Simulation summary

| crystal | symmetry | system | functional | remark | result |
|---|---|---|---|---|---|
| Mg2ZrTi | - | (110) film, about 8 Å thick | mBEEF | - | DOS within ~0.2 eV of EF 1.026 states/eV per atom |
| (100)-oriented tetragonal AlBAs2 surface | P-4m2 | 5.5 Å slab | LDA | doubtful | E_vac − EF 5.2 eV |
| Ag2In2SiSe6 | Cc | Pb substituting for In (site 1 of 2), 1 in 8 | BEEF-vdW | doubtful: the moment doesn't fit the electron count, so bands are partly filled on this k-mesh | total magnetization of the cell 0.889 Bohr magnetons; largest on-site spin moment 0.143 Bohr magnetons |
| Hf2ZrNbN4 | P4/mmm | neutral Nb-on-Zr antisite, 32-atom cell, from the pure elements | optPBE-vdW | doubtful: it includes the strain energy of another functional's geometry | formation energy 1.3 eV |
| (10-11)-oriented rhombohedral CuAl4 surface | R-3m | 9.7 Å slab | PBEsol | - | E_vac − EF 4.2 eV |
| (11-20)-oriented rhombohedral Sc4Pt2AuAg surface | R-3m | 11.7 Å slab | r²SCAN | - | DOS within ~0.2 eV of EF 0.704 states/eV per atom |
| ε-Fe5Al8 | - | Cd_Al (12-fold site), substitution level 1/16 | HSE06 | - | DOS within ~0.4 eV of EF 0.285 states/eV per atom; spin polarization near the Fermi level -6.97 %; total magnetization of the cell 23.58 Bohr magnetons; largest on-site spin moment 2.935 Bohr magnetons |
| orthorhombic CrFePd5Pt | Amm2 | - | MS-PBEl | doubtful: it includes the strain energy of another functional's geometry | E_form -0.2 eV per atom |
| (100)-oriented monoclinic Fe2Zr2CSi2 surface | C2/m | 4.0 Å slab | r²SCAN | - | computed VBM–CBM gap 0.0 eV |
| trigonal CdCo2F6 | P-31m | Ga_Co, substitution level 1/6 | TASK | - | total magnetization of the cell 14 Bohr magnetons; largest on-site spin moment 2.687 Bohr magnetons |
| CaP4 | P21/c | - | PBEsol | - | ΘD (elastic) 357.3 K |
| CaTi2In2Ga2 | Imm2 | - | PBEsol | - | longitudinal wave velocity of the polycrystalline aggregate 4.847 km s⁻¹; transverse acoustic velocity vT in polycrystalline form 2.768 km s⁻¹; ΘD (elastic) 340.6 K |
| monoclinic Y4CuSeS2 | P2/m | Cl_Se, substitution level 1/4 | PBEsol | - | DOS within ~0.4 eV of EF 0.521 states/eV per atom |
| (110)-oriented tetragonal ScBiSe surface | P4/nmm | 5.4 Å slab | LDA | doubtful: it includes the strain energy of another functional's geometry | γ_surf 0.6 J/m2 |
| trigonal ZrPtS2Se2 | P-3m1 | As_Se, substitution level 1/8 | rVV10 | - | ΔE_sub 0.8 eV |
| orthorhombic Sr2Ag4Te3S | Amm2 | - | HSE06 | - | atomic volume 27 Å³/atom |
| Zr2PdAu3 | P4mm | Li substituting for Pd, 1 in 4 | r²SCAN-L | - | DOS within ~0.4 eV of EF 0.477 states/eV per atom |
| (100)-oriented monoclinic TiNb4 surface | C2/m | 6.7 Å slab | optB88-vdW | - | DOS within ~0.2 eV of EF 1.319 states/eV per atom |
| Fe2GaAl | P4/mmm | neutral Al-on-Fe antisite, 32-atom cell | r²SCAN | doubtful | DOS within ~0.4 eV of EF 0.611 states/eV per atom; spin polarization near the Fermi level -51.23 %; total magnetization of the cell 17.3 Bohr magnetons; largest on-site spin moment 2.064 Bohr magnetons |
| orthorhombic RuB2 | - | Y_Ru, substitution level 1/8 | r²SCAN | - | ΔE_sub 3.3 eV |
| B2 VRu | Pm-3m | - | EV93 | - | DOS within ~0.4 eV of EF 1.666 states/eV per atom |
| monoclinic Ti2CrMnO8 | Cm | - | HSE06 | - | E_form -2.4 eV per atom |
| NaP | - | film, in (001) orientation,, thickness of about 10 Å, with substitution of the outermost Na by Cs | PBEsol | - | electron affinity (EA) 0.8 eV |
| orthorhombic Sr3Sn2O7 | Cmcm | Cu_Sn, substitution level 1/4 | r²SCAN+D3(BJ) | - | total magnetization of the cell 1 Bohr magnetons; largest on-site spin moment 0.522 Bohr magnetons |